Gd2TiAlO6 (space group P4/mmm)
functional: SevenNet-l3i5 (machine-learned potential)
frequency of the lowest Γ-point optical mode (negative values denote imaginary frequencies): -224.0 cm-1

WP2 (space group P63/mmc)
functional: DFT (PBE)
frequency of the lowest Γ-point optical mode (negative values denote imaginary frequencies): 72.77 cm-1

bulk Janus 3R-MoSSe, +2% (0001) biaxial strain, out-of-plane dimension fixed
functional: PBE+D3(BJ)
frequency of the lowest Γ-point optical mode (negative values denote imaginary frequencies): 202.5 cm-1
mean high-frequency relative permittivity: 14.16
orientationally averaged refractive index in the long-wavelength limit: 3.763

In₂NP (space group P3m1), +1.5% shear, axes [1-100] and [0001]
functional: DFT (PBE)
frequency of the lowest Γ-point optical mode (negative values denote imaginary frequencies): 60.31 cm-1

HfZn2Ge (space group P4/mmm)
functional: DFT (PBEsol)
frequency of the lowest Γ-point optical mode (negative values denote imaginary frequencies): 108.8 cm-1

Cd₂BVO₆ (space group R3)
functional: PET-OMat-S (machine-learned potential)
frequency of the lowest Γ-point optical mode (negative values denote imaginary frequencies): 73.96 cm-1

barium zirconium titanium oxide (Ba₂ZrTiO₆) (space group P4mm)
functional: DFT (PBE)
frequency of the lowest Γ-point optical mode (negative values denote imaginary frequencies): -306.2 cm-1
mean high-frequency relative permittivity: 5.662
orientationally averaged refractive index in the long-wavelength limit: 2.380

potassium sodium aluminum telluride (KNaAl₂Te₄) (space group I422), +1.5% [001] uniaxial strain
functional: DFT (PBEsol)
frequency of the lowest Γ-point optical mode (negative values denote imaginary frequencies): 48.91 cm-1

Hg₂TeS (space group P-4m2), constrained to the Cd₂TeS lattice
functional: DFT (PBE)
frequency of the lowest Γ-point optical mode (negative values denote imaginary frequencies): 16.95 cm-1

tungsten molybdenum oxide (WMoO₄) (space group P-3m1)
functional: PET-MAD-S 1.6+D3(BJ) (machine-learned potential)
frequency of the lowest Γ-point optical mode (negative values denote imaginary frequencies): 16.15 cm-1

La2BiAlO6 (space group P-6m2)
functional: MACE-MPA-0 (machine-learned potential)
frequency of the lowest Γ-point optical mode (negative values denote imaginary frequencies): -217.0 cm-1

wurtzite ZnSe, ε_biax = +3% in the (0001) plane
functional: DFT (PBEsol)
frequency of the lowest Γ-point optical mode (negative values denote imaginary frequencies): 46.14 cm-1

zircon-type BiVO₄, +1.2% [110] uniaxial strain
functional: DFT (PBE)
frequency of the lowest Γ-point optical mode (negative values denote imaginary frequencies): 62.86 cm-1
mean high-frequency relative permittivity: 5.663
orientationally averaged refractive index in the long-wavelength limit: 2.380
lab value: unstrained BiVO4 (phase not stated): refractive index 2.45 (at 670 nm, mean index)

CuAu-ordered GaInP₂
functional: MACE-MPA-0 (machine-learned potential)
frequency of the lowest Γ-point optical mode (negative values denote imaginary frequencies): 80.46 cm-1

AgIn (space group P-6m2)
functional: MACE-MPA-0 (machine-learned potential)
frequency of the lowest Γ-point optical mode (negative values denote imaginary frequencies): 65.85 cm-1

InGaN2 (space group P3m1), +2% biaxial strain in the (10-10) plane
functional: PET-OMat-S (machine-learned potential)
frequency of the lowest Γ-point optical mode (negative values denote imaginary frequencies): 108.0 cm-1

CdHgSTe (space group P3m1), +1% uniaxial strain along [0001]
functional: PBE+D3(BJ)
frequency of the lowest Γ-point optical mode (negative values denote imaginary frequencies): 19.28 cm-1

Li₆PBi (space group P-6m2), ε_biax = +1.5% in the (0001) plane
functional: PBE+D3(BJ)
frequency of the lowest Γ-point optical mode (negative values denote imaginary frequencies): 78.47 cm-1

gallium aluminum nitride (GaAl₅N₆) (space group R3), constrained to the InAl₅N₆ lattice
functional: DFT (PBEsol)
frequency of the lowest Γ-point optical mode (negative values denote imaginary frequencies): 198.8 cm-1
mean high-frequency relative permittivity: 4.880
orientationally averaged refractive index in the long-wavelength limit: 2.209
optical birefringence (extraordinary minus ordinary): 0.046

cadmium mercury selenide (CdHgSe₂) (space group P-4m2), constrained to the ZnHgSe₂ lattice
functional: DFT-LDA
frequency of the lowest Γ-point optical mode (negative values denote imaginary frequencies): -29.75 cm-1

SnGe2SiO8 (space group P2/m), -1% biaxial strain in the (001) plane
functional: DFT (PBEsol)
frequency of the lowest Γ-point optical mode (negative values denote imaginary frequencies): 142.4 cm-1
mean high-frequency relative permittivity: 4.215
orientationally averaged refractive index in the long-wavelength limit: 2.053

cubic perovskite SrTiO₃, P = 2 GPa
functional: DFT (PBEsol)
remark: doubtful
frequency of the lowest Γ-point optical mode (negative values denote imaginary frequencies): 23.74 cm-1

perovskite LuCrO₃, P = 9 GPa
functional: PET-OMat-S+D3(BJ) (machine-learned potential)
remark: not the ground state
frequency of the lowest Γ-point optical mode (negative values denote imaginary frequencies): 82.14 cm-1

zinc-blende HgSe (space group F-43m), +2.4% (111) biaxial strain, out-of-plane dimension fixed
functional: DFT (PBEsol)
frequency of the lowest Γ-point optical mode (negative values denote imaginary frequencies): 112.0 cm-1

lanthanum yttrium lutetium oxide (La₂YLuO₆) (space group Pm)
functional: MACE-MPA-0 (machine-learned potential)
frequency of the lowest Γ-point optical mode (negative values denote imaginary frequencies): 70.23 cm-1

Cr-Ir compound CrIr₃ (space group Pm-3m)
functional: DFT-LDA
frequency of the lowest Γ-point optical mode (negative values denote imaginary frequencies): 125.1 cm-1

W-Mo compound W₄Mo (space group R-3m), ε_biax = +2% in the (0001) plane
functional: PET-OMAD-S (machine-learned potential)
frequency of the lowest Γ-point optical mode (negative values denote imaginary frequencies): 150.5 cm-1

aluminum chloride (AlCl₃), atomically thin sheet, ε_biax = +2% in plane
functional: PET-MAD-S 1.6+D3(BJ) (machine-learned potential)
frequency of the lowest Γ-point optical mode (negative values denote imaginary frequencies): 111.8 cm-1

hafnium tungsten nitride (HfWN₂) (space group P-6m2)
functional: optB88-vdW
frequency of the lowest Γ-point optical mode (negative values denote imaginary frequencies): 95.81 cm-1

Mo-Ag compound MoAg (space group Cmmm), ε_biax = -2% in the (100) plane
functional: MACE-MPA-0 (machine-learned potential)
frequency of the lowest Γ-point optical mode (negative values denote imaginary frequencies): 93.84 cm-1

Ge₃S₂Se (space group I4/mmm)
functional: TPSS
frequency of the lowest Γ-point optical mode (negative values denote imaginary frequencies): -111.9 cm-1

GeSi₃ (space group P2₁/m), P = 4.5 GPa
functional: DFT (PBE)
frequency of the lowest Γ-point optical mode (negative values denote imaginary frequencies): 57.31 cm-1